DFT results

Ba2SrPbTeS3 [Pm, monoclinic] was studied in LDA (VWN) (remark: doubtful: it includes the strain energy of another functional's geometry), where its enthalpy of mixing ΔH_mix from the P2/m end members Ba2SrPbTe4 and Ba2SrPbS4 equals 27.23 meV atom⁻¹.

Within AM05, Ba2SrPbTe2S2 [P2/m, monoclinic] (remark: doubtful: it includes the strain energy of another functional's geometry) is found to have an enthalpy of mixing ΔH_mix from the P2/m end members Ba2SrPbTe4 and Ba2SrPbS4 of 74.23 meV atom⁻¹.